Computed values

Within DFT (PBE), Mg2PbPBr3 in P4/mmm is found to have an atomic volume of 28.0 A^3/atom.

Within DFT (r2SCAN), Mo3CrN4 in P-3m1 (-0.8% uniaxial strain along [1-100]) is found to have a calculated bandgap energy of 0.00 eV.